DFT results

Task: estimate the HSE06-D3(BJ)//r²SCAN+rVV10 result for the reaction MeOH → OMe* + H* (dissociative adsorption) on bare (001) surface of monoclinic WO3 (1.08 nm² slab cell) (remark: r2SCAN+rVV10 missed its lab check on barriers; the saddle may be that of another motion).
Answer: E_a (relative to the adsorbed state) 1.31 eV, apparent activation energy (TS relative to the separated reactants) 0.21 eV and activation energy of the reverse reaction 0.03 eV

Task: estimate the HSE06-D3(BJ)//r²SCAN+rVV10 result for the reaction CH3* → CH2* + H* (decomposition of an adsorbed fragment; the group's H moves to a surface Al atom that is two bonds from its site, and its C atom bonds to a surface As atom that is bonded to its site) at two bonded surface atoms (Al-CH3 and As-H) on otherwise clean AlAs(110) (1.36 nm² cell) (remark: r2SCAN+rVV10 missed its lab check on barriers).
Answer: activation energy 3.19 eV and activation barrier for the reverse reaction 1.91 eV

Q: What does HSE06-D3(BJ)//r²SCAN+rVV10 with a ωB97M-V cluster correction give for the etch step (*N)SiF3 + HF(g) → *NH + SiF4(g) (HF breaking the last Si-N back bond; once the site has reacted with 2 HF) on β-Si3N4(0001) with 6.0 × 10¹⁴ F/cm² and 6.0 × 10¹⁴ NH/cm² (periodic slab with a lateral area of 1.50 nm²) (remark: r2SCAN+rVV10 missed its lab check on barriers)?
A: The forward barrier from the adsorbed state is 1.28 eV, the E(TS) − E(separated reactants) is 0.97 eV and the reverse activation barrier with respect to the adsorbed final state is 1.98 eV.

Task: estimate the RPBE//r²SCAN+rVV10 result for the etch step (*O)2SiF2 + HF(g) → (*O)SiF3 + *OH (HF breaking the Si-O back bond; once the site has reacted with 1 HF) on low quartz SiO2(10-10) with 7.6 vicinal silanols per square nanometre (periodic slab with a lateral area of 1.31 nm²) (remark: r2SCAN+rVV10 missed its lab check on barriers).
Answer: forward barrier from the adsorbed state 1.71 eV, E(TS) − E(separated reactants) 1.25 eV and reverse barrier height 1.35 eV